First-principles data

Calculations on HfNbMn<sub>4</sub> (#186) with r²SCAN yield an energy of formation of -0.12 eV per atom.
With r²SCAN, we obtain for CaCSbF (#6) an energy of formation of -1.79 eV per atom.
Calculations on CaBiSiO<sub>4</sub>Cl (#13) with r2SCAN+rVV10 yield an energy of formation of -2.58 eV per atom.
Calculations on MgSn<sub>2</sub>Sb<sub>2</sub> (#164) with r2SCAN+rVV10 yield an energy of formation of -0.08 eV per atom.